DFT results

hexagonal InLiO2 (P63/mmc), on the lattice of YLiO2 by HSE06 -> calculated direct band gap 2.981 eV
alpha-Ti (P63/mmc), +1% biaxial strain in the (11-20) plane by r2SCAN -> strain perpendicular to the (11-20) plane -0.814 %
rhombohedral CaPd4O8 (R-3m), +3% biaxial strain in the (0001) plane by r2SCAN -> strain perpendicular to the (0001) plane -3.730 %
orthorhombic Sr2BiI (Imma) by SevenNet-0 (machine-learned potential) -> G_VRH 11.47 GPa, E_VRH 30.76 GPa, highest Gamma-point phonon wavenumber of the calculated cell 124.4 cm⁻¹, configurational energy (R-3m ordering taken as zero) 21.46 meV per atom, Poisson's ratio from the Hill-averaged bulk and shear moduli 0.341, aggregate compressional wave velocity VP 2.974 km/s